DFT results

harmonic transition-state theory on RPBE//rev-vdW-DF2 run on reaction RhCp(CO)2* → Rh(CO)2* + (Cp)* on Rh(111) precovered with 5.7 NH per nm², in-plane cell area 1.57 nm² (remark: the barrier may be too high, as the path starts above the reactants' lowest state; DFT didn't follow the whole path; may be too fast, as any rise to the separated fragments isn't counted) finished: log10 of the forward rate constant in s⁻¹ (200 °C) = 0.7, log10 of the forward rate constant in s⁻¹ (300 °C) = 2.8, log10 of the forward rate constant in s⁻¹ (400 °C) = 4.3, log10 of the reaction probability per collision from the gas (300 °C, if the layer doesn't block it) = -11.7